Calculated properties

orthorhombic Sr2MgCdAl8 (space group Immm) by HSE06 hybrid DFT → theoretical band gap 0.00 eV
rhombohedral InGa3P2As2 (space group R3m), +1.12% [0001]/[1-100] shear strain by HSE06 hybrid DFT → theoretical band gap 1.00 eV
monoclinic Zn2GaAl (space group C2/m) by HSE03 → theoretical band gap 0.00 eV
rhombohedral Pb3SnSe4 (space group R-3m) by HSE06 hybrid DFT → theoretical band gap 0.31 eV
Ba2ScO4 (space group I4/mmm) by AM05 → theoretical band gap 0.00 eV
cubic AlNbO4 (aluminium niobate) (space group F-43m) by r2SCAN meta-GGA → theoretical band gap 5.47 eV
BaNiSn3 (space group I4mm), +1% biaxial strain in the (001) plane by HSE06 hybrid DFT → theoretical band gap 0.00 eV
trigonal Cd3Hg3Se5Te (space group P3m1), (10-10) biaxial strain, ε = -1.5% by HISS → theoretical band gap 0.28 eV
tetragonal Li2RaPbSe4 (space group I-42m) by MS0 → theoretical band gap 1.28 eV
orthorhombic K2AuBr3Cl (space group Amm2) by HSEsol (remark: doubtful: a missing or small moment may come from starting with too little spin, or none) → theoretical band gap 0.00 eV
Al2NP (space group Cm), -1% uniaxial strain along [100] by HSE06 hybrid DFT → theoretical band gap 0.97 eV
hexagonal BiSeBr (bismuth selenobromide) (space group P6_3mc) by r2SCAN+rVV10 → theoretical band gap 1.56 eV; vs measured: BiSeBr (Pnma): optical gap = 1.54 eV (light polarised E perpendicular to c)
V3Nb5 (space group P4/mmm) by DFT (PBEsol) → theoretical band gap 0.00 eV
LiNbO3-type zinc metagermanate by TASK → theoretical band gap 3.11 eV
cubic ZrPtGe (space group F-43m) by DFT-LDA → theoretical band gap 1.19 eV
orthorhombic MoW2 (space group Cmme), in the TaW2 lattice by DFT-LDA → theoretical band gap 0.00 eV
4Hb-tantalum(IV) sulfide, (0001) biaxial strain, ε = -1% by HSE06+D3(BJ) → theoretical band gap 0.00 eV
orthorhombic LaCo2Ga5 (space group Immm) by SG4 → theoretical band gap 0.00 eV
monoclinic Pb2HgO2I2 (space group C2/m) by GW (G₀W₀@r2SCAN) → theoretical band gap 2.94 eV
NaH2N (space group P-421m), -0.5% biaxial strain in the (001) plane by HSE06+D3 → theoretical band gap 4.07 eV
Mg2Cd3SSe4 (space group R3m), -0.75% biaxial strain in the (0001) plane by DFT (PBEsol) → theoretical band gap 1.00 eV
tetragonal CsCo2P2 (space group I4/mmm) by HSE06 hybrid DFT → theoretical band gap 0.00 eV
tetragonal Hf2Si (dihafnium silicide) (space group I4/mcm), (001) biaxial strain, ε = +2.4% by r2SCAN meta-GGA → theoretical band gap 0.00 eV
monoclinic Ga3AlAsSb3 (space group Cm), in the Ga3AlPSb3 lattice by HSE06 hybrid DFT → theoretical band gap 0.80 eV